When Li3Ni4Zn5Ga4 in P-43m is calculated with r2SCAN, the theoretical density is 7.20 g/cc, the E$_{compound}$ − E$_{competing}$ phases is 44 meV/atom, the cohesion energy is 2.91 eV/atom and the DOS at the Fermi level is 0.30 per eV per atom.

When CsInSe$_{2}$ in I$\bar{4}$m2 is calculated with r2SCAN+rVV10, the theoretical density is 5.19 g/cc, the E$_{compound}$ − E$_{competing}$ phases is 48 meV/atom and the cohesion energy is 3.32 eV/atom.

We ran r2SCAN on K2Mo3O10 in C2/c and found that its theoretical density is 3.58 g/cc and its cohesion energy is 5.34 eV/atom. When it is measured, the density is 3.64 g/cm³ (single crystal, X-ray density, X-ray diffraction).

We ran r2SCAN+rVV10 on GdLuS$_{3}$ in Cmcm and found that its theoretical density is 6.47 g/cc, its E$_{compound}$ − E$_{competing}$ phases is -2 meV/atom and its cohesion energy is 6.00 eV/atom.

When rhombohedral cuprous ferrite is calculated with PBE+U, the theoretical density is 5.30 g/cc. When CuFeO2 (R-3m) is measured, the density is 5.503 g/cm³ (delafossite, calculated from lattice constants, X-ray cell).

We ran r2SCAN+rVV10 on CaLu2Te4 in C2/m and found that its theoretical density is 6.46 g/cc and its cohesion energy is 4.71 eV/atom. Measurements on CaLu2Te4 (rhombohedral) find a density of 6.42 g/cm³.

When As$_{2}$BaCaHg in I$\bar{4}$m2 is calculated with r2SCAN+rVV10, the theoretical density is 6.28 g/cc, the cohesion energy is 3.27 eV/atom and the DOS at the Fermi level is 0.003 per eV per atom.

We ran r2SCAN on Ba$_{3}$Mn$_{2}$O$_{8}$ (barium manganate(V)) in R$\bar{3}$m and found that its theoretical density is 5.34 g/cc, its E$_{compound}$ − E$_{competing}$ phases is -63 meV/atom and its cohesion energy is 5.28 eV/atom. As measured, it has a density of 5.25 g/cm³.

When AsBaP$_{6}$Tl in P2$_{1}$/m is calculated with r2SCAN, the theoretical density is 4.01 g/cc, the E$_{compound}$ − E$_{competing}$ phases is 35 meV/atom and the cohesion energy is 3.41 eV/atom.

When KLiS in P63/mmc is calculated with r2SCAN, the theoretical density is 1.90 g/cc, the E$_{compound}$ − E$_{competing}$ phases is 51 meV/atom and the cohesion energy is 3.17 eV/atom.

We ran PBE on F$_{5}$LiNa$_{4}$ in I4/mmm and found that its theoretical density is 2.63 g/cc, its E$_{compound}$ − E$_{competing}$ phases is 35 meV/atom and its cohesion energy is 3.90 eV/atom.

When N$_{3}$Ti$_{2}$V in I4/mmm is calculated with r2SCAN, the theoretical density is 5.57 g/cc, the E$_{compound}$ − E$_{competing}$ phases is 23 meV/atom, the cohesion energy is 6.46 eV/atom and the DOS at the Fermi level is 0.33 per eV per atom.